Cs2KScBr6 [Fm-3m] was studied in r2SCAN+rVV10, where its density equals 3.75 g/cm³, its energy above competing phases equals 14 meV/atom and its cohesive energy equals 3.60 eV/atom.
Within r2SCAN+rVV10, ZnPd3BaSi4 [Cmcm, orthorhombic] is found to have a theoretical band gap of 0.00 eV.
TaCuRb2Se4 [C2, monoclinic] was studied in r2SCAN+rVV10, where its density equals 5.03 g/cm³ and its cohesive energy equals 4.23 eV/atom.
Within r2SCAN+U, CdFe(CO3)2 [P-1] is found to have a largest atomic moment of 3.49 μB, a magnetisation of 0.00 T and a lead of parallel spins over the best other order of -2 meV per magnetic atom.
Within DFT-PBE, TaYO4 [I41/amd, tetragonal] is found to have a density of 6.19 g/cm³, an energy above competing phases of 99 meV/atom and a cohesive energy of 7.30 eV/atom. As measured, TaYO4 (phase not stated) has a density of 7.5 g/cm³ (Nb-activated phosphor).
Cs2TeF6 [Fm-3m, cubic] was studied in DFT-PBE, where its formation energy equals -2.46 eV/atom.
Within DFT (r2SCAN), VCr4MgS8 [P2/m, monoclinic] is found to have a net magnetic moment of 0.00 μB/atom.
Within DFT (r2SCAN), HfLu2O5 [Cm, monoclinic] is found to have a density of 9.84 g/cm³, an energy above competing phases of 134 meV/atom and a cohesive energy of 7.37 eV/atom.
Within DFT (r2SCAN), UIrPN [P4/nmm] is found to have a volume of 15.6 Å³/atom.
AcTlSe2 [I41/amd, tetragonal] was studied in r2SCANh, where its volume equals 33.7 Å³/atom.
A (1 1 1)-oriented surface of Pd2IrHf [P4/mmm, tetragonal] was studied in DFT (r2SCAN), where its surface energy equals 2.12 J/m2.
Within DFT-PBE, Ti2LaSi2 [I4/mmm, tetragonal] is found to have a formation energy of -0.66 eV/atom.
Within DFT (r2SCAN), YLuRbCsO4 [Pmm2, orthorhombic] is found to have a density of 6.54 g/cm³, an energy above competing phases of 9 meV/atom and a cohesive energy of 5.57 eV/atom.
RbOH·2H2O [P4mm, tetragonal] was studied in DFT-PBEsol, where its formation energy equals -1.24 eV/atom. Measurements on RbOH(H2O)2 (phase not stated) find a formation enthalpy of -251.73 kcal/mol (single crystal, 298 K).
Within DFT-PBEsol, Sn4Ni5Hf4 [R3m, rhombohedral] is found to have a net magnetic moment of 0.00 μB/atom.
AlKS2 [C2/c, monoclinic] (spin-restricted) was studied in DFT-PBE, where its volume equals 28.2 Å³/atom.